Computed values

According to r2SCAN+rVV10, TiAuP (space group Pm) has a formation enthalpy of -0.8 eV per atom. According to r2SCAN meta-GGA, Cu3Co2La (space group P6/mmm) has a cell volume per atom of 15 A^3/atom. According to r2SCAN+U, Tc6Ti2Mn3Cu3Ca2O24 (space group R-3) has a shear modulus of elasticity of 97 GPa and a Young's modulus of 253 GPa. According to r2SCAN meta-GGA, Cr4MnFe2 (space group I4/mmm) has a theoretical E_gap of 0.0 eV. According to r2SCAN+rVV10, a (100) slab of BiHgNa (space group Pnma) (remark: perhaps lowered by a distortion) has a surface energy of 0.3 J m-2. According to r2SCAN meta-GGA, Hf2AlO3 (space group Cmcm) has a net magnetization of 0.0 Bohr magnetons per atom. According to r2SCAN meta-GGA, GaZnAsPo (space group P6_3mc) has a cell volume per atom of 27 A^3/atom. At the r2SCAN meta-GGA level, MnIr4Ga (space group P-6m2) shows a formation enthalpy of -0.2 eV per atom. At the r2SCAN meta-GGA level, a (11-21) slab of Zr3O (space group P6_322) shows a surface energy of 1.8 J m-2. At the r2SCAN meta-GGA level, a (010) slab of Na2S5 (space group Pnma) shows a surface energy of 0.1 J m-2. At the r2SCAN+U+rVV10 level, SnCrF7 (space group P4/mbm) shows a ρ of 4.51 g cm⁻³ and a decomposition energy (negative if stable) of 104 meV atom⁻¹. According to HSE06 hybrid DFT, W2V2SrRa3O12 (space group R-3) has a cell volume per atom of 14 A^3/atom. According to r2SCAN+U, MoNiCa2O6 (space group P4/mmm) has a formation enthalpy of -2.3 eV per atom. At the r2SCAN meta-GGA level, PtAlSi (space group F-43m) shows a formation enthalpy of -0.8 eV per atom. According to r2SCAN+rVV10, SbSeS5 (space group P1) has a compression modulus of 9 GPa. According to r2SCAN+rVV10, MoBiSbSe5 (space group P2_1/c) has a formation enthalpy of -0.5 eV per atom. According to r2SCAN meta-GGA, ZnGeF4 (space group Pnma) has a ρ of 3.69 g cm⁻³, a decomposition energy (negative if stable) of 63 meV atom⁻¹ and an E_coh per atom of 3.83 eV per atom. At the r2SCAN+U level, GaFeZn6O9 (space group P6_3/mmc) shows a theoretical smallest valence-to-conduction band separation at the same k-point of 1.49 eV. At the r2SCAN meta-GGA level, Mn6ZrGe5Sb (space group P-6m2) shows a shear modulus of elasticity of 85 GPa and a Young's modulus of 208 GPa. According to r2SCAN+U+rVV10, SnFeLaO5 (space group P2_1/c) has a net magnetization of 0.0 Bohr magnetons per atom. At the r2SCAN meta-GGA level, In3GdO6 (space group C2) (remark: the magnetic order is undecided) shows a net magnetization of 0.2 Bohr magnetons per atom. According to rev-vdW-DF2, tetradymite-type Bi2Te2Se has a ρ of 7.59 g cm⁻³ and a decomposition energy (negative if stable) of -10 meV atom⁻¹. Experiment gives it a density of 8.08 g/cm³ (kawazulite, calculated from X-ray cell). According to r2SCAN meta-GGA, Cu2GeO5 (space group Pnma) has a net magnetization of 0.0 Bohr magnetons per atom. According to r2SCAN meta-GGA, TiHf2N4 (space group Fd-3m) has a net magnetization of 0.0 Bohr magnetons per atom. According to PBEsol+DMFT at 600 K with a fixed double counting, CrN (space group P-6m2) (double counting: fixed, bands: pbesol, kelvin: 600) has a relative DMFT spectral weight of the magnetic ions at the poorer gap edge (taken as 0 for no gap or a gap set by a wide band) of 0.00 %. At the r2SCAN meta-GGA level, glaserite-type K3Na(SeO4)2 (space group P-3m1) shows a shear modulus of elasticity of 21 GPa and a Young's modulus of 52 GPa. According to r2SCAN+rVV10, SnCa2S4 (space group P2/m) has a ρ of 3.45 g cm⁻³, a decomposition energy (negative if stable) of 156 meV atom⁻¹, an E_coh per atom of 4.37 eV per atom and a total density of states (TDOS) at E_F of 0.06 per eV per atom. Experimentally, SnCa2S4 (orthorhombic, Pnma) has a density of 2.9256 g/cm³ (calculated from X-ray cell). At the r2SCAN meta-GGA level, CuMn2LiAs2 (space group P4/nmm) shows a highest magnetic moment on any atom of 3.97 μ_B, a saturation magnetic polarisation J_s of 0.00 T and a ferromagnetic stabilization energy relative to the lowest competing magnetic order of -397 meV per magnetic atom. According to r2SCAN+U, Fe2CuO4 (space group P-1) has a formation enthalpy of -1.4 eV per atom. In the lab, Fe2CuO4 (tetragonal, I41/amd) shows a formation enthalpy of -969 kJ/mol, or -1.435 eV/atom (298 K). At the r2SCAN meta-GGA level, CoK2O3 (space group Cmce) shows a cell volume per atom of 17 A^3/atom. According to HSE06 hybrid DFT, Mn2Y2O5 (space group Pnma) has a theoretical E_gap of 3.0 eV. According to r2SCAN meta-GGA, Sr2C3 (space group Pnnm) has a theoretical E_gap of 0.8 eV.